Computed values

With MS-B86bl, we obtain for Ga2Al3N3P2 (#160) (under 7.5 GPa) a density of states within about 0.2 eV of the Fermi level of 0.088 states/eV per atom.
Calculations on FeMn4 (I4/m) (at 12 GPa) with MS-B86bl yield a calculated band gap of 0.00 eV.
With DFT (PBEsol), we obtain for TiWSi2O8 (#44) (remark: doubtful) a shear modulus (Hill average) of 115.8 GPa, a Young's modulus (Hill average) of 302.4 GPa, a highest zone-centre vibration of the computed cell of 864.5 cm⁻¹, a Poisson's ratio (Hill average) of 0.306, a longitudinal speed of sound in a polycrystal of 8.179 km/s and a transverse speed of sound in a polycrystal of 4.325 km/s.
Calculations on Cs2SnBrI3 (#71) with evGW@r2SCAN yield a calculated band gap of 2.22 eV.
With SG4, we obtain for Sr2ThLi2S5 (#12) an elastic Debye temperature of 303.8 K.
Calculations on ordered MoTe0.25S0.25Se1.5 (#8) with rVV10 yield an energy of formation of -0.58 eV per atom.
With MACE-MPA-0 (machine-learned potential), we obtain for Sr2AgAl (#38) a lowest optical phonon at the zone centre (negative if imaginary) of 73.29 cm⁻¹.
Calculations on PbRuF6 (#148) with DFT (PBEsol) yield an energy of formation of -1.96 eV per atom.
With LC-ωPBE, we obtain for AlBP2 (#156) (under 2.5 GPa) a calculated smallest direct gap of 7.266 eV.
With HSE06 hybrid DFT, we obtain for SrCaAuSb (#216) (uniaxial strain ε = -0.75% along [100]) a calculated band gap of 0.66 eV.
With optB86b-vdW, we obtain for AgZn2AlS4 (#121) a volume of 20.4 Å³ per atom.
With optB86b-vdW, we obtain for PtNiSi2 (Pmn21) (remark: doubtful: it includes the strain energy of another functional's geometry) an energy of formation of -0.56 eV per atom.